DFT results

Q: What does GGA-PBEsol give for ZnBe4S2Se3 (I-4m2)?
A: The E_f is -0.85 eV per atom.

Q: What does TPSS give for TiNbO4 (I-4m2) (remark: doubtful: it includes the strain energy of another functional's geometry)?
A: The E_f is -2.80 eV per atom.

Q: What does r²SCAN give for La3Au3Sb2AsH3 (R3)?
A: The E_f is -0.88 eV per atom.

Q: What does r²SCAN give for Re2S3Se (R3m) (remark: doubtful: it includes the strain energy of another functional's geometry)?
A: The E_f is -0.30 eV per atom.

Task: estimate the LDA result for CuAgZnBr4 (P1) (P1-ordered, unlike-pair fraction 50%) (remark: doubtful: it includes the strain energy of another functional's geometry).
Answer: E_f -0.70 eV per atom

Q: What does vdW-DF2 give for Ge3SiC6 (R3m)?
A: The E_f is 0.84 eV per atom.

Q: What does HSE give for La2Ir3CuAl4 (P-4m2)?
A: The E_f is -0.83 eV per atom.

Task: estimate the PET-MAD-S 1.6 (machine-learned potential) result for ZnPb4SSe4 (I4/m).
Answer: E_f -0.63 eV per atom

Task: estimate the HSE result for PtPdV6Si4 (Pm) (remark: doubtful: it includes the strain energy of another functional's geometry).
Answer: E_f -0.54 eV per atom

Q: What does vdW-DF-cx give for BaPbHf2O6 (Pmm2) (remark: doubtful: it includes the strain energy of another functional's geometry)?
A: The E_f is -3.22 eV per atom.

Task: estimate the optPBE-vdW result for Cu2NiAl3 (P4/mmm).
Answer: E_f -0.33 eV per atom

Q: What does RPA@r²SCAN give for Sc2S2Se (R-3m)?
A: The E_f is -2.07 eV per atom.